Calculated properties

α-cristobalite SiO2(101) with 4.9 Q³ silanols/nm², surface Si atom (bonded to 4 O; 2.3 Å below the surface's top heavy atom; one of 4 alike) by HSE06 ΔSCF on r2SCAN+rVV10 geometries (remark: its lab check passed, but had no case like this) -> vacuum-referenced Si 2p3/2 core-level binding energy calibrated against one experimental peak 108.78 eV, silicon 2p3/2 core-electron binding energy shift (ΔCEBE) from the same level in the substrate 0.09 eV
Cl-terminated Si(100)-(2×1) (one Cl per dimer atom), surface Si atom (bonded to 3 Si, and to O of the adsorbate; 3.1 Å below the adsorbate-free surface's top heavy atom; one of 4 alike) beside reacted RuO4 (split into Ru (on Si) and 4 × O (on Si)), surface coverage 0.85 nm⁻² by r2SCAN ΔSCF on r2SCAN+rVV10 geometries (remark: its lab check passed, but had no case like this; other products may be lower) -> Si 2p3/2 XPS binding energy referred to the vacuum level of the surface before adsorption and calibrated to a single measured peak 105.59 eV, silicon 2p3/2 core-electron binding energy shift (ΔCEBE) from the same level in the substrate 0.66 eV, initial-state term of ΔEB(Si 2p3/2) relative to the substrate line 0.48 eV, final-state contribution to the Si 2p3/2 core-level shift relative to the substrate peak 0.18 eV